formula & case & theory & remark & result \\
\hline
one He atom on free-standing monolayer h-BN with a ten-atom hole (two fused rings) whose 8 rim atoms each carry one H & the relaxed defect's two sides differ, and one is called the upper & rev-vdW-DF2 on r2SCAN+rVV10 geometries & r2SCAN+rVV10 missed its lab check on the few such cases measured; partly strain, at r2SCAN+rVV10's lattice constant & permeation transition-state energy relative to the gas phase 0.032 eV; barrier to pass through the sheet from its physisorption well on the upper side 0.057 eV \\
one H2 molecule on free-standing monolayer 1H-MoS2 with two S vacancies, one in each face and as close as they can be & - & HSE06-D3(BJ) on r2SCAN+rVV10 geometries & r2SCAN+rVV10 missed its lab check on the few such cases measured; the gas bonds to the opening on its way, and may stay there; the molecule splits and forms again on the way; the molecule can also react with the sheet; partly strain, at r2SCAN+rVV10's lattice constant & permeation transition-state energy relative to the gas phase 0.75 eV; diffusion barrier through the sheet, starting from the physisorption site 0.85 eV \\
one He atom on free-standing graphene with a Stone-Wales defect & - & rev-vdW-DF2 on r2SCAN+rVV10 geometries & r2SCAN+rVV10 missed its lab check on the few such cases measured; partly strain, at r2SCAN+rVV10's lattice constant & permeation transition-state energy relative to the gas phase 5.34 eV; diffusion barrier through the sheet, starting from the physisorption site 5.36 eV \\
one H2S molecule on free-standing graphene with a six-atom hole (one ring) whose 6 rim atoms are replaced by N & - & RPBE-D3(0) on r2SCAN+rVV10 geometries & r2SCAN+rVV10 missed its lab check on the few such cases measured; one such state, which may not be the lowest & energy relative to the free gas (dissociated and chemisorbed) -0.23 eV \\
atomic argon (one atom) on a freestanding monolayer h-BN nanosheet with a single B-site vacancy & - & rev-vdW-DF2 on r2SCAN+rVV10 geometries & r2SCAN+rVV10 missed its lab check on the few such cases measured; partly strain, at r2SCAN+rVV10's lattice constant & permeation transition-state energy relative to the gas phase 5.12 eV; diffusion barrier through the sheet, starting from the physisorption site 5.22 eV \\
one CO molecule on free-standing monolayer h-BN with a triangular nine-atom hole (six B and three N) whose 9 rim atoms each carry one H & - & rev-vdW-DF2 on r2SCAN+rVV10 geometries & r2SCAN+rVV10 missed its lab check on the few such cases measured; partly strain, at r2SCAN+rVV10's lattice constant & permeation transition-state energy relative to the gas phase 0.024 eV; barrier to pass through the sheet from its deepest physisorption well 0.20 eV; activation energy E_a from the in-pore minimum to the highest point of the crossing path 0.202 eV \\
one Ne atom on free-standing monolayer h-BN with a triangular nine-atom hole (six B and three N) whose 9 rim atoms each carry one H & - & HSE06-D3(BJ) on r2SCAN+rVV10 geometries & r2SCAN+rVV10 missed its lab check on the few such cases measured; partly strain, at r2SCAN+rVV10's lattice constant & permeation transition-state energy relative to the gas phase 0.010 eV; diffusion barrier through the sheet, starting from the physisorption site 0.053 eV \\
one Kr atom on free-standing monolayer h-BN with a triangular nine-atom hole (six B and three N) whose 9 rim atoms each carry one H & - & rev-vdW-DF2 on r2SCAN+rVV10 geometries & r2SCAN+rVV10 missed its lab check on the few such cases measured; partly strain, at r2SCAN+rVV10's lattice constant & permeation transition-state energy relative to the gas phase 0.168 eV; diffusion barrier through the sheet, starting from the physisorption site 0.32 eV \\
one Ar atom on free-standing graphene with a ten-atom hole (two fused rings) whose 8 rim atoms each carry one H & - & RPBE-D3(0) on r2SCAN+rVV10 geometries & r2SCAN+rVV10 missed its lab check on the few such cases measured; partly strain, at r2SCAN+rVV10's lattice constant & permeation transition-state energy relative to the gas phase 0.030 eV; diffusion barrier through the sheet, starting from the physisorption site 0.15 eV \\
one O2 molecule on free-standing pristine hexagonal bilayer SiO2 & - & rev-vdW-DF2 on r2SCAN+rVV10 geometries & r2SCAN+rVV10 missed its lab check on the few such cases measured; partly strain, at r2SCAN+rVV10's lattice constant & permeation transition-state energy relative to the gas phase 0.44 eV; diffusion barrier through the sheet, starting from the physisorption site 0.55 eV; activation energy E_a from the in-pore minimum to the highest point of the crossing path 0.52 eV \\
one Ar atom on free-standing pristine monolayer 1H-MoS2 & - & HSE06-D3(BJ) on r2SCAN+rVV10 geometries & r2SCAN+rVV10 missed its lab check on the few such cases measured; partly strain, at r2SCAN+rVV10's lattice constant & permeation transition-state energy relative to the gas phase 13.40 eV; diffusion barrier through the sheet, starting from the physisorption site 13.53 eV \\
one Kr atom on substrate-free graphene with a hexagonal six-vacancy cluster and N_C substitutions at its 6 rim sites & - & rev-vdW-DF2 on r2SCAN+rVV10 geometries & r2SCAN+rVV10 missed its lab check on the few such cases measured; partly strain, at r2SCAN+rVV10's lattice constant & permeation transition-state energy relative to the gas phase 1.22 eV; diffusion barrier through the sheet, starting from the physisorption site 1.39 eV \\
one He atom on free-standing monolayer 1H-MoS2 with two neighbouring S vacancies in the upper face & - & RPBE-D3(0) on r2SCAN+rVV10 geometries & r2SCAN+rVV10 missed its lab check on the few such cases measured; partly strain, at r2SCAN+rVV10's lattice constant & permeation transition-state energy relative to the gas phase 5.22 eV; barrier to pass through the sheet from its physisorption well on the upper side 5.25 eV \\
one Ne atom on free-standing pristine monolayer 1T-HfS2 & - & r2SCAN+rVV10 & r2SCAN+rVV10 missed its lab check on the few such cases measured; bonds of the sheet break open; may not be converged & permeation transition-state energy relative to the gas phase 4.22 eV; diffusion barrier through the sheet, starting from the physisorption site 4.27 eV \\
one Xe atom on free-standing pristine graphene & - & r2SCAN+rVV10 & r2SCAN+rVV10 missed its lab check on the few such cases measured; bonds of the sheet break open & permeation transition-state energy relative to the gas phase 20.22 eV; diffusion barrier through the sheet, starting from the physisorption site 20.37 eV \\
one Ne atom on substrate-free graphene with a hexagonal six-vacancy cluster and O_C substitutions at its 6 rim sites & - & rev-vdW-DF2 on r2SCAN+rVV10 geometries & r2SCAN+rVV10 missed its lab check on the few such cases measured; partly strain, at r2SCAN+rVV10's lattice constant & permeation transition-state energy relative to the gas phase 0.031 eV; diffusion barrier through the sheet, starting from the physisorption site 0.078 eV \\